{"compound": "BaZrPd2Sb2", "space_group": "P-3m1", "system": "(11-20) surface, film thickness 6.8 Å", "method": "WC", "remark": "doubtful: it includes the strain energy of another functional's geometry", "surface energy [J/m2]": 1.03}
{"compound": "tungsten digermanide", "space_group": "I4/mmm", "system": "vanadium replacing W, 1 out of 9", "method": "HSE06 hybrid DFT", "density of states within about 0.4 eV of the Fermi level [states/eV per atom]": 0.199}
{"compound": "Y3PSb2", "space_group": "I4/mmm", "method": "r²SCAN-L", "remark": "doubtful: it includes the strain energy of another functional's geometry", "formation energy [eV/atom]": -1.42}
{"compound": "Ba2ScAsO6", "space_group": "Fm-3m", "system": "F replacing O, 1 out of 24", "method": "r²SCAN+rVV10", "substitution energy [eV]": -0.10}
{"compound": "Tl2Cu2ZrS4", "space_group": "C2/m", "method": "GGA-PBEsol", "elastic Debye temperature [K]": 232.5}
{"compound": "ZnMoO4", "space_group": "P2/c", "system": "Si substituting for Mo, 1 in 4", "method": "GGA-PBEsol", "remark": "doubtful: two programs disagree under PBEsol", "substitution energy [eV]": 2.41}
{"compound": "YZr3Al8", "space_group": "P3m1", "method": "GGA-PBEsol", "density of states within about 0.4 eV of the Fermi level [states/eV per atom]": 0.423, "shear modulus (Hill average) [GPa]": 86.38, "Young's modulus (Hill average) [GPa]": 205.0, "elastic constant C11 [GPa]": 234.3, "elastic constant C12 [GPa]": 47.67, "elastic constant C13 [GPa]": 54.33}
{"compound": "V7Pd", "space_group": "I4/mmm", "system": "neutral V vacancy (next to 4 Pd and 10 V), 32-atom cell", "method": "HSE06 hybrid DFT", "density of states within about 0.4 eV of the Fermi level [states/eV per atom]": 0.766}
{"compound": "IrAg2Zn8", "space_group": "Immm", "system": "(001) surface, 17.0 Å film", "method": "GGA-PBEsol", "density of states within about 0.2 eV of the Fermi level [states/eV per atom]": 0.319}
{"compound": "Ta5Ru6Pt", "space_group": "C2/m", "system": "neutral Ta vacancy (site 2 of 3), 24-atom cell", "method": "LAK", "density of states within about 0.4 eV of the Fermi level [states/eV per atom]": 0.545}
{"compound": "Au5Cu", "space_group": "P-62m", "system": "(10-10) surface, 17.0 Å film", "method": "GGA-PBEsol", "work function [eV]": 5.08}
{"compound": "CoGeTe", "space_group": "Pbca", "system": "(001) surface, film thickness 5.5 Å", "method": "WC", "remark": "doubtful: it includes the strain energy of another functional's geometry", "surface energy [J/m2]": 1.07}